Formula & Symmetry & System & Method & κ_lat [W/(m K)] & Lattice contribution to thermal conductivity in the isotopically pure limit [W/(m K)] & Phonon thermal conductivity for a grain size of 100 nm [W/(m K)] & Phonon thermal diffusivity [mm²/s] & Heat capacity at constant volume (C_v) [MJ/(m³ K)] & Anharmonic phonon linewidth as a percentage of phonon frequency (weighted by heat capacity) \\
\hline
GeMgN₂ & I4̄2d, No. 122 & T = 600 K & DFT (r2SCAN) & 30 & 31 & 16 & 9.4 & 3.17 & 0.90 \\